Simulation summary

alpha-manganese sulfide (Fm-3m)
functional: HSE06
remark: in its own antiferromagnetic order
magnetic moment per atom: 0.0 μB per atom